monoclinic (P21/c) ZrO2 with Sn on 6.25% of the cation sites (clamped to the polar phase's (111) plane at 0% biaxial strain, in its own lowest orientation, one quasi-random Zr30Sn2O64 cell) was studied in r2SCAN+rVV10 (remark: the monoclinic phase is strongly distorted), where its Q$_{Bader}$(Sn), mean equals 2.59 e, its Q$_{Bader}$(Zr), mean equals 2.69 e and its Q$_{Bader}$(O), mean equals -1.34 e.